Computed values

- tetragonal magnesium mercury zinc sulfide Mg<sub>2</sub>HgZnS<sub>4</sub> (space group I-42m), N substituting for S (N<sub>S</sub>), in the growth regime where the defect forms most readily: r2SCAN with HSE06 band edges defect formation energy at the valence band maximum (q = +3) 3.04 eV, defect formation energy at the valence band maximum (q = +2) 2.79 eV, defect formation energy at the valence band maximum (q = +1) 3.15 eV, defect formation energy at the valence band maximum (q = -1) 5.02 eV
- monoclinic dysprosium iodate (Dy(IO<sub>3</sub>)<sub>3</sub>) (space group P2<sub>1</sub>/c), Mg substituting for Dy (Mg<sub>Dy</sub>), in equilibrium with the host's decomposition products: r2SCAN with HSE06 band edges (remark: further charges may be stable) defect formation energy at the valence band maximum (q = 0) 2.22 eV, defect formation energy at the valence band maximum (q = -1) 3.50 eV
- CuGaOS (space group P21/c), F on S's site, in the growth that favours it most: r2SCAN with HSE06 band edges defect formation energy at the valence band maximum (q = +1) 0.48 eV, defect formation energy at the valence band maximum (q = -1) 2.51 eV
- cubic ruthenium ditelluride (RuTe<sub>2</sub>) (space group Pa-3), Te monovacancy (V<sub>Te</sub>), in the growth regime where the defect forms most readily: r2SCAN with HSE06 band edges defect formation energy at the valence band maximum (q = +2) 1.84 eV, defect formation energy at the valence band maximum (q = +1) 2.37 eV, defect formation energy at the valence band maximum (q = 0) 3.07 eV
- skutterudite Co<sub>2</sub>Ge<sub>3</sub>S<sub>3</sub>, Cl substituting for S (Cl<sub>S</sub>), at (0.05, 0.45, 0.1), Wyckoff 18f, defect E<sub>form</sub> minimized over allowed chemical potentials: r2SCAN with HSE06 band edges (remark: further charges may be stable) defect formation energy at the valence band maximum (q = +1) 0.80 eV, defect formation energy at the valence band maximum (q = 0) 1.94 eV
- orthorhombic sodium copper hydride Na<sub>2</sub>CuH<sub>3</sub> (space group Cmce), Na self-interstitial (Na<sub>i</sub>), in equilibrium with the host's decomposition products: r2SCAN with HSE06 band edges defect formation energy at the valence band maximum (q = +1) -0.36 eV
- β-hafnium molybdate (space group C2/c), O monovacancy (V<sub>O</sub>), at (0.13, 0.46, 0.66), Wyckoff 8f, defect E<sub>form</sub> minimized over allowed chemical potentials: r2SCAN with HSE06 band edges (remark: further charges may be stable) defect formation energy at the valence band maximum (q = +2) -4.22 eV, defect formation energy at the valence band maximum (q = +1) -1.79 eV
- orthorhombic SnBa<sub>3</sub>TeS<sub>4</sub> (space group Cmcm), S antisite on the Te site (S<sub>Te</sub>), in the growth regime where the defect forms most readily: r2SCAN+rVV10 with HSE06 band edges defect formation energy at the valence band maximum (q = 0) 0.31 eV, defect formation energy at the valence band maximum (q = -1) 3.29 eV
- tetragonal beryllium zinc tin arsenide BeZnSn<sub>2</sub>As<sub>4</sub> (space group I-4), Al substituting for Sn (Al<sub>Sn</sub>), 2d (0, 0.5, 0.75), growth limit minimizing the defect's ΔH<sub>f</sub>: r2SCAN with HSE06 band edges defect formation energy at the valence band maximum (q = 0) 0.44 eV, defect formation energy at the valence band maximum (q = -1) 0.47 eV
- monoclinic Tm<sub>4</sub>O<sub>7</sub>BCl (space group P2<sub>1</sub>/c), O self-interstitial (O<sub>i</sub>), in the growth regime where the defect forms most readily: r2SCAN with HSE06 band edges defect formation energy at the valence band maximum (q = +1) 1.93 eV, defect formation energy at the valence band maximum (q = 0) 2.33 eV, defect formation energy at the valence band maximum (q = -1) 4.72 eV, defect formation energy at the valence band maximum (q = -2) 7.42 eV
- dehydroxylated pyrophyllite (Al<sub>2</sub>Si<sub>4</sub>O<sub>11</sub>), Al antisite on the Si site (Al<sub>Si</sub>), Wyckoff 2i, x = 0.41, y = 0.14, z = 0.3, growth conditions giving the defect its lowest formation energy: r2SCAN+rVV10 with HSE06 band edges (remark: further charges may be stable) defect formation energy at the valence band maximum (q = 0) 0.76 eV, defect formation energy at the valence band maximum (q = -1) 2.84 eV
- MgY<sub>2</sub>Se<sub>4</sub> spinel, Li substituting for Mg (Li<sub>Mg</sub>), in the growth regime where the defect forms most readily: r2SCAN+rVV10 with HSE06 band edges (remark: further charges may be stable) defect formation energy at the valence band maximum (q = 0) 1.24 eV, defect formation energy at the valence band maximum (q = -1) 1.48 eV
- CuAu-ordered Ga<sub>2</sub>SbAs (space group P-4m2), Sb monovacancy (V<sub>Sb</sub>), in the growth regime where the defect forms most readily: r2SCAN+rVV10 with HSE06 band edges (remark: further charges may be stable) defect formation energy at the valence band maximum (q = +3) 2.98 eV, defect formation energy at the valence band maximum (q = +2) 2.71 eV, defect formation energy at the valence band maximum (q = +1) 2.08 eV, defect formation energy at the valence band maximum (q = -1) 2.13 eV, defect formation energy at the valence band maximum (q = -2) 3.46 eV, defect formation energy at the valence band maximum (q = -3) 4.32 eV
- orthorhombic Ba<sub>2</sub>Si<sub>5</sub>N<sub>8</sub> (space group Pmn2<sub>1</sub>), N monovacancy (V<sub>N</sub>), Wyck. 2a, frac. coords. 0 0.8 0.84, most defect-favoring growth limit: r2SCAN with HSE06 band edges defect formation energy at the valence band maximum (q = +2) -1.00 eV, defect formation energy at the valence band maximum (q = +1) -0.42 eV, defect formation energy at the valence band maximum (q = 0) 2.67 eV, defect formation energy at the valence band maximum (q = -1) 6.16 eV
- In3AlSb4 (space group P-43m), Sb on In's site, in the growth that favours it most: r2SCAN+rVV10 with HSE06 band edges (remark: further charges may be stable) defect formation energy at the valence band maximum (q = +2) 0.57 eV, defect formation energy at the valence band maximum (q = +1) 0.87 eV, defect formation energy at the valence band maximum (q = 0) 1.52 eV
- triclinic Hf<sub>2</sub>ON<sub>2</sub> (space group P1), C substituting for O (C<sub>O</sub>), Wyck. 1a, frac. coords. 0.24 0.78 0.74, most defect-favoring growth limit: r2SCAN with HSE06 band edges (remark: further charges may be stable) defect formation energy at the valence band maximum (q = 0) 4.53 eV, defect formation energy at the valence band maximum (q = -1) 5.16 eV, defect formation energy at the valence band maximum (q = -2) 6.39 eV